NaLiTaNbS6 in R3 was studied in DFT (PBE) (remark: doubtful), where its static εr equals 51.
hexagonal Hf2N2S in P63/mmc was studied in DFT (PBEsol), where its static εr equals 20.
B2 potassium bromide was studied in DFT (PBE), where its static εr equals 10. Experimentally, KBr (phase not stated) has a static permittivity of 4.9 (298 K, dc).
Within PBE+D3(BJ), monoclinic silver indium iodide AgInI4 in P2/m (remark: doubtful) is found to have a static εr of 12.